{"compound": "TaWMoC3", "space_group": "R3", "method": "GGA-PBEsol", "formation enthalpy [eV/atom]": -0.23}
{"compound": "Al4In7GaN12", "space_group": "P3m1", "method": "r²SCAN", "formation enthalpy [eV/atom]": -0.54}
{"compound": "Ga2Al2P3As", "space_group": "R3m", "method": "GGA-PBEsol", "formation enthalpy [eV/atom]": -0.46}
{"compound": "GeSiBi2Cl2", "space_group": "Pmm2", "method": "PBEsol+D3(BJ)", "remark": "doubtful: it includes the strain energy of another functional's geometry", "formation enthalpy [eV/atom]": 0.03}
{"compound": "In3Ga2Al2P7", "space_group": "R3m", "method": "PET-OMat-S (machine-learned potential)", "formation enthalpy [eV/atom]": -0.37}
{"compound": "Cd5Hg3Te8", "space_group": "Cm", "method": "PET-MAD-S 1.6 (machine-learned potential)", "formation enthalpy [eV/atom]": -0.44}
{"compound": "NbWCN", "space_group": "Pmm2", "method": "SevenNet-l3i5 (machine-learned potential)", "formation enthalpy [eV/atom]": -0.46}
{"compound": "IrCuAl2", "space_group": "P4/mmm", "method": "GGA-PBEsol", "formation enthalpy [eV/atom]": -0.57}
{"compound": "W2Mo2BP", "space_group": "P2_1", "method": "optB86b-vdW", "remark": "doubtful: it includes the strain energy of another functional's geometry", "formation enthalpy [eV/atom]": -0.10}
{"compound": "CoNiGeO4", "space_group": "C2/m", "method": "PBE+U", "formation enthalpy [eV/atom]": -1.66}
{"compound": "Sr2MnGaO5", "space_group": "Ima2", "method": "PBE+U", "formation enthalpy [eV/atom]": -2.67}
{"compound": "TaNbVN3", "space_group": "Amm2", "method": "r²SCAN", "formation enthalpy [eV/atom]": -1.32}